TiVN2 (space group P63/mmc), (10-10) surface | r2SCAN | work function: 3.21 eV
Pb2Pd(111) slab (space group Fm-3m) | r2SCAN+rVV10 | work function: 3.87 eV
CoMoP(111) slab (space group Pnma) | r2SCAN | work function: 4.37 eV
Pt5Si2(11-1) slab (space group C2/c) | r2SCAN | work function: 5.28 eV
TcNb(110) slab (space group Pm-3m) | PBE | work function: 4.49 eV
cubic Laves phase Pt2Y(110) slab | PBE | work function: 4.06 eV
SnNiLa(101) slab (space group Pnma), spin-unpolarized | r2SCAN | work function: 2.55 eV
ThOs2Si2 (space group I4/mmm), (001) surface, another cut | r2SCAN | work function: 2.41 eV
Ta2B(111) slab (space group Cmcm) | r2SCAN | work function: 4.60 eV
CrB-type VB (space group Cmcm), (111) surface | r2SCAN | work function: 4.65 eV
Nb3C2O2(0001) slab (space group R-3m) | r2SCAN | work function: 5.37 eV
cubic ReO3 (space group Pm-3m), (110) surface | r2SCAN | work function: 6.42 eV; vs expt.: ReO3 (Pm-3m): work function = 6.75 eV (polycrystalline thin film)
LuPd2Sn (space group Fm-3m), (110) surface | r2SCAN | work function: 3.82 eV
Ta7Mo2Sb (space group P4/nmm), (001) surface | r2SCAN+rVV10 | work function: 4.45 eV
PdLaGe2(111) slab (space group Cmcm) | r2SCAN | work function: 3.56 eV
Al2Au4V2C(0001) slab (space group P-3m1) | r2SCAN | work function: 5.25 eV
α-Hf(0001) slab | r2SCAN | work function: 4.46 eV; vs expt.: Hf (P63/mmc): work function = 3.53 eV (thermionic)
BaAgAs (space group P63/mmc), (10-12) surface | PBE | work function: 3.14 eV
Tl5Pt3K2(0001) slab (space group P6/mmm) | r2SCAN | work function: 1.50 eV
PdPtGe (space group Pnma), (201) surface | r2SCAN | work function: 4.81 eV
nisbite (NiSb2), (101)-oriented surface, spin-unpolarized | r2SCAN+rVV10 | work function: 4.79 eV
Cu2SmLiP2(01-12) slab (space group P-3m1) | r2SCAN | work function: 3.79 eV
Th3Yb2(10-12) slab (space group P-3m1) | r2SCAN+rVV10 | work function: 3.36 eV
ScThGe(001) slab (space group I4/mmm) | r2SCAN | work function: 2.82 eV
delta-YH2 (space group Fm-3m), (111) surface | r2SCAN+rVV10 | work function: 2.90 eV
Pa2Ce(10-10) slab (space group P6/mmm) | PBE | work function: 3.53 eV
ThTe2(013) slab (space group Immm) | r2SCAN+rVV10 | work function: 5.13 eV
BiPtLi(001) slab (space group P4/nmm) | r2SCAN+rVV10 | work function: 3.75 eV
Pd2SrAs2(102) slab (space group I4/mmm) | r2SCAN | work function: 4.06 eV
TcLaSi(110) slab (space group P213) | r2SCAN | work function: 2.32 eV
Os(10-10) slab (space group P63/mmc) | r2SCAN | work function: 5.08 eV; vs expt.: work function = 5.34 eV (single crystal, (10-10) face)
Ga3Nb2Zr3B(11-20) slab (space group P63/mcm) | r2SCAN | work function: 4.25 eV